r2SCAN on HSE06 geometries predicts that a zirconium self-interstitial ($\mathrm{Zr_{i}}$) in m-ZrO$_{2}$ (charge +1, spin 1/2, about C1 symmetry, nucleus: O with 4 Zr at 2.13 to 2.28 Å, 3.41 Å from the atom with the most spin) (remark: in a test radical the isotropic part was over 25% off the all-electron value) has an isotropic ¹⁷O hyperfine coupling a of -10.9 MHz and an axial ¹⁷O hyperfine coupling b (A∥ = a + 2b) of -2.85 MHz.

r2SCAN-D4/SMD//B3LYP-D4 gives the aqueous cleavage of the Ge-Ge bond of GeH3-GeH3 (a cluster model of germanium) by HF (direct mechanism with no adduct intermediate, 3 additional explicit waters, etchant concentration 1 mol/L) (remark: this method missed its lab check; a structure keeps a stray imaginary mode) a Gibbs energy of the product complex relative to the separated reactants (25 °C) of 36.2 kJ/mol.

r2SCAN (VASP) predicts that Zr on Si's site at the coherent twin boundary on (111) in Si (Fd-3m) (charge 0, relative to its site in the bulk) (remark: not checked against measurements; a lower structure may be missing) has a site energy (1.2 Å from the fault's middle, in hexagonal stacking) of 0.049 eV, a site energy (2.0 Å from the fault's middle, in cubic stacking) of -0.528 eV, a site energy (4.3 Å from the fault's middle, in cubic stacking) of 0.012 eV, a site energy (5.1 Å from the fault's middle, in cubic stacking) of 0.018 eV and a site energy (7.5 Å from the fault's middle, in cubic stacking) of 0.001 eV.

scalar-relativistic r2SCAN predicts that an isolated neutral Mn–As atom pair (sign convention: + for a positive As end, state: lowest found) has a dipole moment (1.2 Å apart) of 0.91 D, a dipole moment (1.3 Å apart) of -0.18 D, a dipole moment (1.4 Å apart) of -0.97 D, a dipole moment (1.5 Å apart) of -1.56 D, a dipole moment (1.6 Å apart) of -2.05 D and a dipole moment (1.8 Å apart) of -2.81 D.

r²SCAN gives a W atom (bonded to 2 O at 2.25 to 2.33 Å and 6 W at 2.59 to 3.26 Å; in the electrode's outer plane) in a stack of W(110)/a-Al$_{2}$O$_{3}$/W(110) (+6.2 O/nm²) (remark: one small model of the interface; the stack has a lower, rebuilt form) a Bader charge of W (ground state) of 0.31 e.

rev-vdW-DF2//r2SCAN+rVV10 gives Fe(acac)3 adsorbed on α-cristobalite SiO2(101) with 4.9 single silanols per nm² (coverage 0.61 per nm², intact) (remark: the same calculation in r2SCAN+rVV10 missed its lab check) an adsorption energy (negative if bound) of -1.37 eV.

transition-state theory on CCSD(T)//PBE0-D3(BJ) predicts that the gas-phase reaction V(NtBu)(NMe2)3 → V(NtBu)H(NMe2)2 + MeN=CH2 (remark: not checked against measurements) has a log10 of the high-pressure rate constant in s⁻¹ (200 °C) of -8.2, a log10 of the high-pressure rate constant in s⁻¹ (300 °C) of -4.5 and a log10 of the high-pressure rate constant in s⁻¹ (400 °C) of -1.9.

r2SCAN+rVV10 gives one platinum atom on free-standing monolayer 1H-MoSe$_{2}$ with oxygen in place of one selenium of the upper face (relaxed adsorption configuration, approached from below) a Bader charge of Pt of -0.13 e, a Hirshfeld moment of Pt of 0.00 μB, a net spin moment of 0 μB, a shortest Pt-Se distance of 2.38 Å and a shortest Pt-Mo distance of 2.76 Å.

rev-vdW-DF2 predicts that an adlayer of atomic F on Al/Rh-terminated RhAl(110) (1.01 nm² cell) (remark: the surface itself rearranges) has a work function (9.9 per nm²) of 6.37 eV and a mean Bader charge per adsorbate (9.9 per nm²) of -0.87 e.

binary-encounter-Bethe (BEB) theory on Hartree-Fock orbitals with an ωB97M-V threshold gives gaseous AuMe(C2H4) (name: (ethylene)(methyl)gold) (remark: not checked against measurements; Hartree-Fock's electronic state may differ from DFT's) a total electron-impact ionization cross section at 10 eV of 0.253 Å², a total electron-impact ionization cross section at 12 eV of 0.733 Å², a total electron-impact ionization cross section at 15 eV of 2.23 Å², a total electron-impact ionization cross section at 20 eV of 5.28 Å², a total electron-impact ionization cross section at 30 eV of 9.66 Å² and a total electron-impact ionization cross section at 50 eV of 13.3 Å².

RPBE//r2SCAN+rVV10 predicts that the ligand transfer F* + AlCl(CH3)2 → CH3* + AlFCl(CH3), which hands CH3 to a top In atom (originally bonded to 3 O and 3 F) on In$_{2}$O$_{3}$(111) (bixbyite, Ia-3, fluorinated surface, 3.4 F/nm²) (A = 1.78 nm² per surface cell) (remark: not checked against measurements) has an adsorption energy before reaction (negative if bound) of -1.02 eV, a reaction energy (from the separated reactants to the separated products) of 0.13 eV, a reaction energy (from the separated reactants to the adsorbed products, before desorption) of -1.54 eV and a desorption energy of the gaseous product of 1.67 eV.

r²SCAN predicts that substitutional tungsten on the nickel site (WNi) in NiSi (Pnma) (chemical potentials bounded by the elemental phases or spontaneous vacancy formation, competing compounds not considered) (remark: not checked against measurements) has a solution energy (Ni-rich, W from bulk W) of 2.05 eV and a solution energy (Si-rich, W from bulk W) of 1.10 eV.

ωB97M-V/SMD//B3LYP-D4 gives the aqueous cleavage of the Si-Si bond of SiH3-SiH3 (a cluster model of silicon) by HF2⁻ with NH4⁺ (3 additional explicit water molecules, 1 M preassociated etchant, direct pathway without an adduct, not the lowest pathway found) (remark: this method missed its lab check) a Gibbs energy barrier at 25 °C (largest rise from the reactants or any minimum reached first) of 105.8 kJ/mol.

LDA predicts that a 4-layer stack of H-MoTe2 in AbA BcB CbC BaB stacking (site letters run upward through the stack, cations lowercase and anions uppercase) (remark: not checked against measurements) has a computed band gap of 0.76 eV.

r2SCAN with a full core hole predicts that an O atom (neighbours Ga at 1.85 Å (which has 4 O), Zn at 1.90 Å (4 O), Ga at 2.09 Å (5 O); 3.48 Å from the defect) at an O vacancy (charge +2; the missing O was bonded to 3 Ga; nearest metals Ga at 1.7 Å, Ga at 1.9 Å, Zn at 3.1 Å, Zn at 3.3 Å and Ga at 3.4 Å) in a-InGaZnO (In:Ga:Zn = 1:3:2) (spectral broadening 1 eV, measured ZnO peak used as the energy calibration standard) (remark: such values missed their lab check; a learned potential made the glass; includes a lasting rearrangement of the glass) has an onset of the O K-edge absorption (where the cross-section reaches 0.25 Mb) of 531.98 eV, a centroid of the O K-edge absorption (over 528 to 548 eV) of 538.63 eV, a peak energy of the O K-edge absorption (1st of 3 peaks) of 533.9 eV, a peak energy of the O K-edge absorption (2nd of 3 peaks) of 537.4 eV and a peak energy of the O K-edge absorption (3rd of 3 peaks) of 542.9 eV.

LAK + Landauer transport gives the I1 stacking fault on (0 0 0 1) with displacement vector 1/6[2 0 -2 3] in hcp Ru (remark: the same calculation in r2SCAN missed its lab check) a specific resistance of 0.207 fΩ m², a mean electron reflection probability of 25.8 % and a Landauer conductance per area of 1.247 ×10¹⁵ S/m².